NaAlTe$_2$ (Amm2, #38), neutral $\mathrm{Al_{Na}}$ defect, 36-atom supercell, elemental reference states by r2SCAN+D3(BJ) (remark: doubtful: it includes the strain energy of another functional's geometry) -> formation enthalpy 0.40 eV
In$_3$AsSb$_2$(010) surface (Imm2, #44), thickness t = 13.5 Å by PBE+D4 -> ionization potential (IP) 4.55 eV